DFT results

formula & functional & remark & result \\
\hline
Ta₆₁Zr₂₆N₁₃ glass (at.%) & r²SCAN & a learned potential made the glass; some cells are partly ordered & harmonic heat capacity (100 K) 0.120 J/(g K); harmonic heat capacity (150 K) 0.143 J/(g K); harmonic heat capacity (200 K) 0.156 J/(g K); harmonic heat capacity (250 K) 0.164 J/(g K); harmonic heat capacity (300 K) 0.169 J/(g K); harmonic heat capacity (400 K) 0.175 J/(g K) \\
glassy Zr₅₃Cu₂₀Ni₁₆Ta₁₁ (at.%) & r²SCAN & a learned potential made the glass & harmonic heat capacity (100 K) 0.196 J/(g K); harmonic heat capacity (150 K) 0.235 J/(g K); harmonic heat capacity (200 K) 0.251 J/(g K); harmonic heat capacity (250 K) 0.260 J/(g K); harmonic heat capacity (300 K) 0.265 J/(g K); harmonic heat capacity (400 K) 0.269 J/(g K) \\
glassy Fe₅₁Co₁₂B₂₆P₁₁ (at.%) & r²SCAN & a learned potential made the glass & harmonic heat capacity (500 K) 0.551 J/(g K); harmonic heat capacity (600 K) 0.564 J/(g K) \\
TiO₂–Al₂O₃–TeO₂ glass (55.6 mol% TiO₂, 11.1 mol% Al₂O₃, 33.3 mol% TeO₂) & r2SCAN+rVV10 & a learned potential made the glass & harmonic heat capacity (500 K) 0.645 J/(g K); harmonic heat capacity (600 K) 0.670 J/(g K) \\
In₂O₃-SnO₂ glass (36.1 mol% SnO₂, balance In₂O₃) & r2SCAN+rVV10 & a learned potential made the glass & harmonic heat capacity (100 K) 0.164 J/(g K); harmonic heat capacity (150 K) 0.237 J/(g K); harmonic heat capacity (200 K) 0.292 J/(g K); harmonic heat capacity (250 K) 0.333 J/(g K); harmonic heat capacity (300 K) 0.362 J/(g K); harmonic heat capacity (400 K) 0.398 J/(g K) \\
glassy Co₈₂Fe₅B₁₃ (at.%) & r²SCAN & a learned potential made the glass & harmonic heat capacity (500 K) 0.453 J/(g K); harmonic heat capacity (600 K) 0.460 J/(g K) \\
SiO₂–Y₂O₃–B₂O₃ glass (71 mol% SiO₂, 25.8 mol% Y₂O₃, 3.2 mol% B₂O₃) & r2SCAN+rVV10 & a learned potential made the glass & harmonic heat capacity (100 K) 0.228 J/(g K); harmonic heat capacity (150 K) 0.346 J/(g K); harmonic heat capacity (200 K) 0.439 J/(g K); harmonic heat capacity (250 K) 0.513 J/(g K); harmonic heat capacity (300 K) 0.573 J/(g K); harmonic heat capacity (400 K) 0.659 J/(g K) \\
amorphous Fe51Co34Ta15 & r²SCAN & a learned potential made the glass; some cells are partly ordered & harmonic heat capacity (500 K) 0.319 J/(g K); harmonic heat capacity (600 K) 0.322 J/(g K) \\
Nb₂O₅–Al₂O₃–TeO₂ glass (22.2 mol% Nb₂O₅, 4.4 mol% Al₂O₃, 73.4 mol% TeO₂) & r2SCAN+rVV10 & a learned potential made the glass & harmonic heat capacity (100 K) 0.189 J/(g K); harmonic heat capacity (150 K) 0.272 J/(g K); harmonic heat capacity (200 K) 0.334 J/(g K); harmonic heat capacity (250 K) 0.381 J/(g K); harmonic heat capacity (300 K) 0.416 J/(g K); harmonic heat capacity (400 K) 0.462 J/(g K) \\
glassy Fe₈₃Mo₅P₁₂ (at.%) & r²SCAN & a learned potential made the glass & harmonic heat capacity (100 K) 0.240 J/(g K); harmonic heat capacity (150 K) 0.327 J/(g K); harmonic heat capacity (200 K) 0.373 J/(g K); harmonic heat capacity (250 K) 0.399 J/(g K); harmonic heat capacity (300 K) 0.415 J/(g K); harmonic heat capacity (400 K) 0.431 J/(g K) \\
ZnO–Ga₂O₃ glass (76.5 mol% ZnO, 23.5 mol% Ga₂O₃) & r2SCAN+rVV10 & a learned potential made the glass & harmonic heat capacity (100 K) 0.229 J/(g K); harmonic heat capacity (150 K) 0.325 J/(g K); harmonic heat capacity (200 K) 0.399 J/(g K); harmonic heat capacity (250 K) 0.454 J/(g K); harmonic heat capacity (300 K) 0.494 J/(g K); harmonic heat capacity (400 K) 0.545 J/(g K) \\
glassy W₇₂Ti₂₈ (at.%) & r²SCAN & a learned potential made the glass; some cells are partly ordered & harmonic heat capacity (100 K) 0.113 J/(g K); harmonic heat capacity (150 K) 0.140 J/(g K); harmonic heat capacity (200 K) 0.152 J/(g K); harmonic heat capacity (250 K) 0.158 J/(g K); harmonic heat capacity (300 K) 0.162 J/(g K); harmonic heat capacity (400 K) 0.166 J/(g K) \\
amorphous Fe55B35Ta10 & r²SCAN & a learned potential made the glass & harmonic heat capacity (100 K) 0.178 J/(g K); harmonic heat capacity (150 K) 0.260 J/(g K); harmonic heat capacity (200 K) 0.316 J/(g K); harmonic heat capacity (250 K) 0.354 J/(g K); harmonic heat capacity (300 K) 0.381 J/(g K); harmonic heat capacity (400 K) 0.414 J/(g K) \\
amorphous Si66B27Ca7 oxynitride with 19% N & r2SCAN+rVV10 & a learned potential made the glass & harmonic heat capacity (100 K) 0.252 J/(g K); harmonic heat capacity (150 K) 0.404 J/(g K); harmonic heat capacity (200 K) 0.537 J/(g K); harmonic heat capacity (250 K) 0.652 J/(g K); harmonic heat capacity (300 K) 0.750 J/(g K); harmonic heat capacity (400 K) 0.902 J/(g K) \\
amorphous As9S85Se6 & r2SCAN+rVV10 & a learned potential made the glass & harmonic heat capacity (500 K) 0.614 J/(g K); harmonic heat capacity (600 K) 0.623 J/(g K) \\
Si₀.₅₉Al₀.₂₅La₀.₁₆O₁.₁₅N₀.₄₃ glass & r2SCAN+rVV10 & a learned potential made the glass & harmonic heat capacity (100 K) 0.200 J/(g K); harmonic heat capacity (150 K) 0.320 J/(g K); harmonic heat capacity (200 K) 0.422 J/(g K); harmonic heat capacity (250 K) 0.507 J/(g K); harmonic heat capacity (300 K) 0.577 J/(g K); harmonic heat capacity (400 K) 0.680 J/(g K) \\
SiO₁.₁₁N₀.₆ glass & r2SCAN+rVV10 & a learned potential made the glass & harmonic heat capacity (100 K) 0.213 J/(g K); harmonic heat capacity (150 K) 0.365 J/(g K); harmonic heat capacity (200 K) 0.499 J/(g K); harmonic heat capacity (250 K) 0.614 J/(g K); harmonic heat capacity (300 K) 0.713 J/(g K); harmonic heat capacity (400 K) 0.863 J/(g K) \\
amorphous Ge42Sb27Te31 & r2SCAN+rVV10 & a learned potential made the glass & harmonic heat capacity (500 K) 0.239 J/(g K); harmonic heat capacity (600 K) 0.240 J/(g K) \\
SnO₂–Al₂O₃–ZnO glass (69.1 mol% SnO₂, 21.2 mol% Al₂O₃, 9.7 mol% ZnO) & r2SCAN+rVV10 & a learned potential made the glass & harmonic heat capacity (100 K) 0.166 J/(g K); harmonic heat capacity (150 K) 0.261 J/(g K); harmonic heat capacity (200 K) 0.340 J/(g K); harmonic heat capacity (250 K) 0.401 J/(g K); harmonic heat capacity (300 K) 0.447 J/(g K); harmonic heat capacity (400 K) 0.508 J/(g K) \\
Si₀.₃N₀.₂H₀.₅ glass (ρ = 1.970 g/cm³) & r2SCAN+rVV10 & a learned potential made the glass & harmonic heat capacity (500 K) 1.36 J/(g K); harmonic heat capacity (600 K) 1.49 J/(g K) \\
amorphous W58Cu25Fe17 & r²SCAN & a learned potential made the glass; some cells are partly ordered & harmonic heat capacity (100 K) 0.125 J/(g K); harmonic heat capacity (150 K) 0.154 J/(g K); harmonic heat capacity (200 K) 0.168 J/(g K); harmonic heat capacity (250 K) 0.175 J/(g K); harmonic heat capacity (300 K) 0.179 J/(g K); harmonic heat capacity (400 K) 0.183 J/(g K) \\
SiO₂–SrO–CaO glass (60 mol% SiO₂, 24 mol% SrO, 16 mol% CaO) & r2SCAN+rVV10 & a learned potential made the glass & harmonic heat capacity (100 K) 0.265 J/(g K); harmonic heat capacity (150 K) 0.388 J/(g K); harmonic heat capacity (200 K) 0.484 J/(g K); harmonic heat capacity (250 K) 0.560 J/(g K); harmonic heat capacity (300 K) 0.621 J/(g K); harmonic heat capacity (400 K) 0.711 J/(g K) \\
Ge₁₄Sb₂₀Te₁₆Se₅₀ glass (at.%) & r2SCAN+rVV10 & a learned potential made the glass & harmonic heat capacity (100 K) 0.196 J/(g K); harmonic heat capacity (150 K) 0.227 J/(g K); harmonic heat capacity (200 K) 0.241 J/(g K); harmonic heat capacity (250 K) 0.249 J/(g K); harmonic heat capacity (300 K) 0.253 J/(g K); harmonic heat capacity (400 K) 0.258 J/(g K) \\
ZrO₂–Al₂O₃–HfO₂–Y₂O₃ glass (59.5 mol% ZrO₂, 19.6 mol% Al₂O₃, 13.9 mol% HfO₂, 7 mol% Y₂O₃) & r2SCAN+rVV10 & a learned potential made the glass & harmonic heat capacity (100 K) 0.171 J/(g K); harmonic heat capacity (150 K) 0.274 J/(g K); harmonic heat capacity (200 K) 0.356 J/(g K); harmonic heat capacity (250 K) 0.419 J/(g K); harmonic heat capacity (300 K) 0.466 J/(g K); harmonic heat capacity (400 K) 0.526 J/(g K) \\
amorphous Hf83Lu17 oxide & r2SCAN+rVV10 & a learned potential made the glass & harmonic heat capacity (100 K) 0.116 J/(g K); harmonic heat capacity (150 K) 0.170 J/(g K); harmonic heat capacity (200 K) 0.212 J/(g K); harmonic heat capacity (250 K) 0.244 J/(g K); harmonic heat capacity (300 K) 0.267 J/(g K); harmonic heat capacity (400 K) 0.296 J/(g K) \\
As₁₃Sb₁₀Te₅₃Se₂₄ glass (at.%) & r2SCAN+rVV10 & a learned potential made the glass & harmonic heat capacity (500 K) 0.227 J/(g K); harmonic heat capacity (600 K) 0.228 J/(g K) \\
Ga₆Ge₂₅Sb₁₄Se₅₅ glass (at.%) & r2SCAN+rVV10 & a learned potential made the glass & harmonic heat capacity (100 K) 0.215 J/(g K); harmonic heat capacity (150 K) 0.254 J/(g K); harmonic heat capacity (200 K) 0.273 J/(g K); harmonic heat capacity (250 K) 0.282 J/(g K); harmonic heat capacity (300 K) 0.288 J/(g K); harmonic heat capacity (400 K) 0.293 J/(g K) \\
amorphous La59Si36Al5 oxynitride with 21% N & r2SCAN+rVV10 & a learned potential made the glass & harmonic heat capacity (100 K) 0.181 J/(g K); harmonic heat capacity (150 K) 0.258 J/(g K); harmonic heat capacity (200 K) 0.316 J/(g K); harmonic heat capacity (250 K) 0.360 J/(g K); harmonic heat capacity (300 K) 0.393 J/(g K); harmonic heat capacity (400 K) 0.440 J/(g K) \\
Ge₁₄As₈Se₇₈ glass (at.%) & r2SCAN+rVV10 & a learned potential made the glass & harmonic heat capacity (100 K) 0.221 J/(g K); harmonic heat capacity (150 K) 0.264 J/(g K); harmonic heat capacity (200 K) 0.285 J/(g K); harmonic heat capacity (250 K) 0.297 J/(g K); harmonic heat capacity (300 K) 0.304 J/(g K); harmonic heat capacity (400 K) 0.311 J/(g K) \\
HfO₂–TiO₂–La₂O₃ glass (78.7 mol% HfO₂, 14.9 mol% TiO₂, 6.4 mol% La₂O₃) & r2SCAN+rVV10 & a learned potential made the glass & harmonic heat capacity (100 K) 0.127 J/(g K); harmonic heat capacity (150 K) 0.189 J/(g K); harmonic heat capacity (200 K) 0.238 J/(g K); harmonic heat capacity (250 K) 0.274 J/(g K); harmonic heat capacity (300 K) 0.300 J/(g K); harmonic heat capacity (400 K) 0.334 J/(g K) \\
amorphous La75Mg25 oxide & r2SCAN+rVV10 & a learned potential made the glass & harmonic heat capacity (500 K) 0.418 J/(g K); harmonic heat capacity (600 K) 0.427 J/(g K) \\
glassy B₁₀Co₆₀Fe₃₀ & r²SCAN & a learned potential made the glass & harmonic heat capacity (500 K) 0.449 J/(g K); harmonic heat capacity (600 K) 0.454 J/(g K) \\